DFT results

atomic S adsorbed on Si(100)-(2×1), with one Cl on each dimer atom, coverage 0.85 per nm² by r²SCAN+rVV10 (remark: not checked against measurements; a bond of the surface opens) -> adsorption energy (negative if bound) -4.21 eV
one Au atom on free-standing pristine monolayer 1T-HfS2 by HSE06+rVV10 on r²SCAN+rVV10 geometries (remark: the same calculation in r2SCAN+rVV10 missed its lab check; may not be converged) -> binding energy (at its deepest site, against the free atom, positive if bound) 1.01 eV, energy relative to the free atom (at the transition state for passing through) 1.52 eV
the reaction CoCp(CO)2* → CoCp(CO)* + CO* on Si-terminated CoSi2(111) by harmonic transition-state theory on rev-vdW-DF2 (remark: this method missed its lab check on barriers) -> log10 of the forward rate constant in s⁻¹ (200 °C) 4.4, log10 of the forward rate constant in s⁻¹ (300 °C) 5.8, log10 of the forward rate constant in s⁻¹ (400 °C) 6.8, log10 of the backward rate constant in s⁻¹ (300 °C, per site at unit coverages) -3.5, log10 of the reaction probability per collision from the gas (300 °C) -1.5
C in place of one N atom 2.1 Å below the TiN(100) surface by rev-vdW-DF2 -> height of C above the clean surface's top atoms -2.13 Å, displacement of C from the lattice site 0.01 Å, distance from C to the nearest Ti 2.01 Å, Bader charge of C -1.80 e, largest displacement of a host atom 0.05 Å
α-PbO2-type TiO2 supercell of 12 formula units with 2 Ti replaced by Mg and another 4 by Ta, lowest arrangement found, stress-free, space group P1 by r²SCAN+rVV10 (remark: not checked against measurements; the α-PbO2-type cell's phonons weren't tested) -> shortest lattice constant 4.608 Å, middle lattice constant 4.968 Å, longest lattice constant 5.585 Å, volume per formula unit 31.97 Å³, largest displacement from an ideal site 0.12 Å
single Al adatom on Al(111) under 3% biaxial compressive strain by transition-state theory on RPBE with r²SCAN+rVV10's prefactor (remark: not checked against measurements; only a scale, as the barrier is under 3 kT) -> rate per path of hopping in the easiest direction (25 °C) 1.7e+12 s⁻¹, rate per path of hopping in the easiest direction (100 °C) 1.9e+12 s⁻¹, rate per path of hopping in the easiest direction (250 °C) 2.2e+12 s⁻¹, rate per path of hopping in the easiest direction (400 °C) 2.4e+12 s⁻¹
cation–anion codoped Pca2₁ ZrO2 (Gd on 3.12% of cation sites, F on 1.56% of anion sites), stress-free, one quasi-random Zr31GdO63F cell by r²SCAN+rVV10 (remark: not checked against measurements; 4f levels left out) -> theoretical band gap (counting any defect levels) 4.41 eV
NH2/NH-terminated amorphous Si3N4 (4.3 NH2/nm², 4.3 NH/nm²), dicarbonyl(cyclopentadienyl)(ethyl)ruthenium adsorbed, 1.16 nm² cell by r²SCAN+rVV10 (remark: one patch of a glass that a learned potential made; the slab has a lower form) -> shortest distance from the molecule's C to the surface's H 2.48 Å, net Bader charge of the adsorbed molecule -0.03 e
amorphous In-Ga-Zn oxide (In:Ga:Zn = 1:4:1), O atom (of a hydroxyl; neighbours Ga at 1.86 Å (which has 4 O), Ga at 1.96 Å (5 O); H at 0.989 Å; 0.99 Å from the defect) at interstitial H (charge -1; as a hydroxyl; nearest metals Ga at 2.4 Å, Ga at 2.4 Å, Ga at 2.4 Å, Ga at 2.5 Å and Ga at 2.8 Å) by r2SCAN meta-GGA (remark: such values missed their lab check; a learned potential made the glass; it may ionize in a larger cell; metals trap two of the electrons, and in HSE06 such forms are almost never as stable as charge +1) -> quadrupole coupling C_Q of ¹⁷O 5.34 MHz, field-gradient asymmetry η 0.78
alpha-gallium nitride, N-site Si (Si(N)), charge -1, C3v symmetry, local vibrational mode: the 2nd highest of 2, in a phonon gap by PBEsol at r²SCAN's lattice (remark: its lab check passed, but had no case like this) -> harmonic wavenumber 500 cm-1
adlayer of Cp on Si-terminated C54-TiSi2(111), 1.82 nm² cell by r²SCAN+rVV10//rev-vdW-DF2 (remark: not checked against measurements; a forced packing, past saturation) -> mean formation energy per adsorbate (6.6 per nm², against CH4(g) and H2(g)) 7.70 eV
HfO2 (hafnium oxide), O PKA, monoclinic baddeleyite structure, axes a < b < c, β = 99°, bonded to 4 Hf, 192-atom cell at 0 K, kicked along [0.99 -1 -0.94], 71° from pointing at a bonded neighbour, on a line that passes 0.1 Å from the O atom 3.6 Å ahead by r²SCAN molecular dynamics (remark: this method missed its lab check in oxides; may be off, as a trajectory didn't conserve energy well; from the kinematics of one head-on collision with a free atom) -> minimum H ion energy to give the threshold recoil (for any lasting damage) 61.4 eV, minimum He ion energy to give the threshold recoil (for any lasting damage) 21.4 eV, minimum B ion energy to give the threshold recoil (for any lasting damage) 14.2 eV, minimum F ion energy to give the threshold recoil (for any lasting damage) 13.8 eV, minimum Ar ion energy to give the threshold recoil (for any lasting damage) 16.8 eV, minimum As ion energy to give the threshold recoil (for any lasting damage) 23.6 eV
Ta2N (P-3m1), randomly placed Ti atoms on Ta sites, 3.0 per 100 lattice sites, or 5% of the Ta sites by DFT (PBEsol) -> shortest distance from Ti to the nearest Ti 2.94 Å, shortest distance from Ti to the nearest N 2.09 Å, shortest distance from Ti to the nearest Ta 2.96 Å, shortest distance from N to the nearest N 2.98 Å, shortest distance from N to the nearest Ta 2.14 Å, shortest distance from Ta to the nearest Ta 2.92 Å
amorphous mixed oxide of indium, gallium and zinc in the atomic proportions 4:2:3, O atom (bonded to 2 In and 1 Zn; 3.50 Å from the defect) at interstitial H (charge -1; as H on metal; nearest metals In at 1.7 Å, In at 2.4 Å, In at 3.1 Å, Zn at 3.3 Å and Zn at 3.6 Å) by HSE06 on r²SCAN geometries (remark: such values missed their lab check; a learned potential made the glass; usually not the lowest form at this charge; the sign means little, as η is near 1) -> quadrupole coupling C_Q of ¹⁷O -3.51 MHz
single Ca atom on free-standing pristine h-BN monolayer, where it lands by r²SCAN+rVV10 (remark: this method missed its lab check) -> distance from the sheet's mid-plane 3.52 Å
free pair of neutral potassium and rubidium atoms, lowest electronic state found, spin-unrestricted by scalar-relativistic r²SCAN (remark: spin-contaminated, so the true ground state's may differ) -> net number of unpaired spins (1.2 Å apart) 2
reduced-density amorphous InGaZnO4 (ρ = 5.24 g cm⁻³), O atom (bonded to 2 In and 2 Ga; 2.98 Å from the defect) at an O vacancy holding two H (charge 0; as two H on metals; the missing O was bonded to 2 Ga and 1 Zn; nearest metals Ga at 1.9 Å, Zn at 2.1 Å, Ga at 2.2 Å, In at 3.4 Å and Ga at 3.7 Å) by HSE06 on r²SCAN geometries (remark: such values missed their lab check; a learned potential made the glass) -> quadrupole coupling C_Q of ¹⁷O -3.39 MHz
the aqueous reaction CH3C(O)OOH + SiHF(OH)2 → CH3COOH + SiF(OH)3, undissociated molecules at 1 mol/L in pure water, no explicit solvent by PBE0-D3(BJ)/SMD//B3LYP-D4 (remark: checked against only a few measurements) -> Gibbs energy of reaction at 25 °C -439.7 kJ/mol
a Si dangling bond (backed by three Si) with added Cl near the interface of HfO2 on Si(001), 0.7 Å into the Si from interface 2, the lower (001) face of Si against HfO2 by HSE06 hybrid DFT (remark: one site in one model; shallow levels aren't counted; a lower structure may be missing; the passivant also bonds to other atoms) -> stable charge across the gap of Si 0.00 e
(O2)_i in amorphous In–Ga–Zn–O (In:Ga:Zn = 3:1:1), at a site beside a void where it rests at charge 0 as a triplet O2 molecule, with O bonded to no metal, and O bonded to no metal by HSE06 (relaxed in HSE06) (remark: a learned potential made the glass; not checked against measurements, and a related check on crystals missed; one site in one model; includes a lasting rearrangement of the glass) -> effective correlation energy U 0.35 eV
the reaction CH2CH* → CH2C* + H* on Ir(111) by rev-vdW-DF2 (remark: this method missed its lab check) -> activation barrier from the adsorbed reactant 0.17 eV
gas-phase reaction SiCl2(NMe2)2 → SiCl(NMe2)2 + Cl by a collision-limit estimate on CCSD(T)//PBE0-D3(BJ) (remark: not checked against measurements) -> log10 of an upper bound on the high-pressure rate constant in s⁻¹ (200 °C) -34.8, log10 of an upper bound on the high-pressure rate constant in s⁻¹ (300 °C) -25.7, log10 of an upper bound on the high-pressure rate constant in s⁻¹ (400 °C) -19.2
B2 PdCu (Pm-3m) by LAK (remark: not checked against measurements) -> ballistic conductance per area (across the (001) plane) 0.743 ×10¹⁵ S/m², ballistic conductance per area (across the (110) plane) 0.640 ×10¹⁵ S/m², ballistic conductance per area (across the (111) plane) 0.673 ×10¹⁵ S/m², ballistic conductance per area (mean over all planes) 0.681 ×10¹⁵ S/m²
the gas-phase dissociation Si(O)MeCl⁺ → SiMeCl + O⁺ by ωB97M-V//ωB97X-D3(BJ) (remark: not checked against measurements) -> dissociation energy at 0 K 9.79 eV